Simulation summary

F12 Fe1 Mn3 Pb2 (#5) was studied in SCAN+rVV10, where its calculated bandgap energy equals 1.26 eV.
Within MACE-MPA-0 (machine-learned potential), ordered TiV2Mo0.5W0.5C2 (#8) is found to have a formation energy from the elements of -0.46 eV per atom.
In1 N1 Ti3 (#221) was studied in PBEsol+DMFT, where its largest paramagnetic-state d-shell local moment at long times equals 0.270 Bohr magnetons, its largest instantaneous d-shell magnetic moment equals 1.623 Bohr magnetons and its quasi-particle mass in units of the bare band mass equals 1.346.
Ta3 W2 (#139) was studied in r2SCAN, where its formation energy from the elements equals -0.08 eV per atom.
Within PET-OMat-S (machine-learned potential), Co1 In1 Mn1 (#107) is found to have a lowest Γ-point phonon frequency excluding acoustic modes (imaginary reported as negative) of 145.6 cm-1.
Within HSE06, ordered Ba0.5Sr0.5RuRh2In4 (#10) is found to have a density of electronic states g(E) within roughly 0.4 eV on either side of the Fermi level of 0.401 states/eV per atom.
cubic PbZrO3 was studied in r2SCAN, where its ρ_calc equals 7.982 g/cm³, its average nearest-neighbour interatomic distance equals 2.253 Å, its lattice constant a equals 4.161 Å and its mean distance between the zirconium site and the 6 closest atoms equals 2.081 Å. In the lab, PbZrO3 (Pm-3m) shows a density of 7.9826 g/cm³ (cubic perovskite, 520 K, X-ray density from lattice constant) and a = 4.161 Å (cubic perovskite, 520 K).
alpha-KrF2 (I4/mmm) (at 1 GPa) was studied in HSE06+BSE, where its ground-state direct-exciton binding energy equals 4.513 eV and its first bright exciton energy E_X equals 4.537 eV.